First-principles data

At the SevenNet-0 (machine-learned potential) level, FeCo9 (P-6m2) (+4.5% strain applied along the [1-100] axis) shows an energy relative to the unstrained cell of 9.808 meV/atom and a uniaxial stress, positive in tension of 6.488 GPa.

According to PBE+D3, Zn2NCl (R3m) (+2% isotropic strain within the (0001) plane) has an energy relative to the unstrained cell of 7.493 meV/atom and a mean in-plane stress, positive in tension of 3.583 GPa.

At the LDA (VWN) level, Ba2ZrPbO6 (P4/mmm) (+3% strain applied along the [001] axis) (remark: doubtful: the gap is so narrow that the bands may be inverted) shows a mean electron mass of 0.18 electron masses.

At the HSE06@PBE level, WMoO6 (P4mm) (-1.6% isotropic strain within the (001) plane) shows a computed smallest direct gap of 1.811 eV.